* MoSeTe (Pnnm), two-dimensional structure, 3-layer: OFR2 electron affinity 3.86 eV
* PtZn7 (Fm-3m): DFT (PBEsol) electronic density of states near the Fermi level (within about 0.4 eV) 0.254 states/eV per atom
* CsICl$_{6}$ (11$\bar{2}$0) surface (R$\bar{3}$m), t$_{film}$ = 10.0 Å: HSE06 hybrid DFT theoretical E$_{g}$^dir 3.117 eV
* Sc$_{3}$SiSe (001) surface (P2$_{1}$/m), t$_{film}$ = 15.1 Å: HSE12 theoretical bandgap energy 0.00 eV
* Hf3Zr4N7 (C2/m), neutral Hf vacancy (site 2 of 2), 42-atom cell, from the pure elements: DFT (PBEsol) E$_{f}$ 3.25 eV
* ZrTe (zirconium monotelluride), two-dimensional structure: SG4 theoretical E$_{gap}$ (HOMO-LUMO) 0.000 eV
* ordered Mg$_{0.125}$Zn$_{0.875}$S$_{0.625}$Te$_{0.375}$ (Cm), Hg dopant on a Zn site ($\mathrm{Hg_{Zn}}$) (site 4 of 7), site fraction 1/14: DFT-LDA ΔE$_{sub}$ 1.25 eV
* WB$_{2}$ (tungsten diboride) (R$\bar{3}$m): HSE06 hybrid DFT electronic density of states near the Fermi level (within about 0.4 eV) 0.238 states/eV per atom